First-principles data

fragmentation pathway [WF3(OH)]⁺ → WF2(OH) + [F]⁺ (gas phase) by ωB97M-V//ωB97X-D3(BJ) (remark: not checked against measurements; a ground state's spin is unsure) => dissociation energy at 0 K 14.64 eV
vacancy-compensated Gd-doped Hf0.5Zr0.5O2 (monoclinic, P21/c) with 18.8% Gd on cation sites and 4.69% vacancies on O sites, stress-free, one quasi-random Hf13Zr13Gd6O61 cell by HSE06 hybrid DFT (remark: not checked against measurements) => mean optical permittivity 4.23
Ga2O3 with an amorphous structure, O vacancy (charge +1; the missing O was bonded to 3 Ga; nearest metals Ga at 1.5 Å, Ga at 1.8 Å, Ga at 2.3 Å, Ga at 3.2 Å and Ga at 3.3 Å) by LAK on r2SCAN geometries (remark: not checked against measurements; a learned potential made the glass; this form is never the stable one in HSE06) => standard deviation of the whole ESR pattern from In, Ga and H hyperfine splittings 53.6 mT, standard deviation of the whole ESR pattern from In, Ga and H hyperfine splittings (without the nucleus that adds most) 29.1 mT, participation ratio of the spin (as a share of a cell of about 180 atoms) 0.042
bulk solid HgBr2, molecular crystal, space group Cmc21, 2 formula units per primitive cell by r2SCAN-D4//rev-vdW-DF2 (remark: the same calculation in rev-vdW-DF2 missed its lab check on differences between like compounds) => static sublimation energy (no vibrations) 81.5 kJ/mol, sublimation enthalpy at 298 K 77.9 kJ/mol, D4 dispersion part of the static sublimation energy 26.6 kJ/mol
clean Cu(111), reaction Hf(OiPr)4 → C12H27HfO4* + H* (by C-H scission; Hf(OiPr)4 = tetraisopropoxohafnium) at a full inhibitor layer of acetylacetone (enol) (bound by Hacac → C5H7O2* + ½ H2; 2.7 per nm²), 1.48 nm² cell by r2SCAN+rVV10 (remark: an unconfirmed saddle; the inhibitors move aside, over an unknown barrier) => Bader charge of the reacting C atom at the transition state 0.82 e, Bader charge of the reacting H atom at the transition state -0.26 e
InGaZnO4 (space group P2/m), oxygen-aluminum pair (O_i–Al_Zn), Ga and Zn ordered in rows, charge -1, C1 symmetry, local vibrational mode: the 2nd highest of 5 found about its light atoms by r2SCAN meta-GGA (remark: its lab check passed, but had no case like this; further local modes may be missing) => harmonic wavenumber 909 cm-1, harmonic wavenumber (84-site cell, one k-point) 918 cm-1, harmonic wavenumber (¹⁸O in place of ¹⁶O at an O 1.78 Å from the defect's Al) 875 cm-1
Ga–O bond scission in aqueous Ga(OH)2(H2O)-OGa(OH)2(H2O), a molecular model of Ga2O3, by H2O with the aid of NH3, 3 further explicit waters, etchant at 1 mol/L, hydrolysis by ωB97M-V/C-PCM//B3LYP-D4 (remark: this method missed its lab check; the change with temperature is unreliable; the metal has fewer neighbors than in many solids, so may react far more easily than its film; the metal may hold too few waters; ωB97M-V's barriers on metals are below measured ones; forms with a further bridge, which can be much lower, were left out) => log10 of the Eyring rate per bond in s⁻¹ (80 °C, 1 mol/L of etchant) 8.3
dissociation of adsorbed Ta(CH3O)4 into adsorbed Ta(CH3O)3 and CH3O on the Al-terminated Al3Ta(110) surface by r2SCAN+rVV10//rev-vdW-DF2 (remark: the same calculation in rev-vdW-DF2 missed its lab check) => activation barrier from the adsorbed reactant 1.19 eV
an O vacancy holding one H in amorphous In-Ga oxide (In:Ga = 3:1), mean over sites, Fermi level at the conduction band minimum, against ½O2 and ½H2 by HISS (remark: a learned potential made the glass; not checked against measurements) => formation energy (charge +1) 3.54 eV
vacuum-separated Hf0.5Zr0.5O2 (111) slab containing 4 cation planes and constructed from the non-centrosymmetric orthorhombic structure (space group Pca2_1), polar axis c, Hf and Zr in alternate planes, with 1 × (OH⁻ added on the positive face and H⁺ added on the negative face) per 45 Å² cell by r2SCAN+rVV10 (remark: not checked against measurements) => surface stress along the cell's 7.14 Å edge (positive if tensile) 5.28 N/m, surface stress perpendicular to the cell's 7.14 Å edge (positive if tensile) 2.91 N/m, magnitude of the shear surface stress along the cell's 7.14 Å edge 0.14 N/m
pristine AlN(10-10), etch step *AlCl + HCl(g) → *AlCl-Cl + H (on 1 N) (HCl splitting its H-Cl bond; once the site has reacted with 1 HCl), 0.93 nm² cell by HSE06-D3(BJ)//r2SCAN+rVV10 (remark: not checked against measurements) => adsorption energy before reaction (negative if bound) -0.96 eV
vacuum-separated ZrO2 (101) slab containing 8 cation planes and constructed from the non-centrosymmetric orthorhombic structure (space group Pca2_1), polar axis c, 1×2 cell, with 1 × (F⁻ added on the positive face and O replaced by F on the negative face) per 74 Å² cell by r2SCAN+rVV10 (remark: not checked against measurements) => spacing between cation layers 1 and 2 (counted from the polarization's positive face) 1.365 Å, spacing between cation layers 2 and 3 (counted from the polarization's positive face) 2.129 Å, spacing between cation layers 3 and 4 (counted from the polarization's positive face) 1.699 Å, spacing between cation layers 4 and 5 (counted from the polarization's positive face) 1.872 Å, spacing between cation layers 5 and 6 (counted from the polarization's positive face) 1.822 Å, spacing between cation layers 6 and 7 (counted from the polarization's positive face) 1.941 Å